RhAl5 (P-62m) by LDA (VWN) → computed electronic band gap 0.00 eV
rhombohedral CdAlSbS (R3m) by PET-OMAD-S (machine-learned potential) → average volume per atom 26.8 Å3/atom
monoclinic MgPb4Se5 (C2/m) by PBE0 → computed electronic band gap 1.61 eV
YCuOSe (P4/nmm) by HSE → conduction-band effective mass 0.26 m₀
tetragonal Mg2HgN2 (I4/mmm) by HSE (remark: doubtful) → computed lowest direct band-gap energy E_dir 0.519 eV
rhombohedral Mn3ZnS2Te2 (R3m) by PET-OMat-S (machine-learned potential) (remark: not the ground state) → lowest optical phonon frequency at Γ (imaginary shown as negative) 16.11 cm⁻¹
tetragonal FrGaO2 (I-42d), ε_biax = -3.6% in the (001) plane, all other strains zero by HSE → computed electronic band gap 5.00 eV
tetragonal La4Au2O (I4/mmm) by MACE-MPA-0 (machine-learned potential) (remark: without LO-TO splitting) → maximum zone-center phonon frequency (no LO-TO splitting) 234 cm⁻¹
monoclinic Ca4PCl5 (C2/m), +2% strain applied along the [100] axis by DD-PBE0 → computed lowest direct band-gap energy E_dir 3.923 eV
tetragonal Cs2AgTlCl5F (I4mm) by r2SCANh → computed electronic band gap 1.17 eV
rhombohedral Al7N2P5 (R3m) by GGA-PBEsol → formation energy -0.57 eV/atom
tetragonal AgCuHgSnSe4 (I-4), constrained to the AgCuHgGeSe4 lattice by HSE → computed electronic band gap 0.28 eV
Al4PAs3 (R3m), +2% biaxial strain in the (0001) plane by DD-r2SCANH → computed electronic band gap 2.17 eV
tetragonal Sc6CuAuIn4 (I4/mmm), (001)-plane biaxial strain: +1.5% by MACE-MPA-0 (machine-learned potential) → elastic strain energy 1.423 meV atom⁻¹, mean biaxial stress (tension positive) 0.688 GPa
NbIrGa (P-62m) by GGA-PBEsol (remark: without LO-TO splitting) → maximum zone-center phonon frequency (no LO-TO splitting) 266 cm⁻¹
orthorhombic ScCuSe2 (Pnma) by r²SCAN (remark: without LO-TO splitting) → maximum zone-center phonon frequency (no LO-TO splitting) 288 cm⁻¹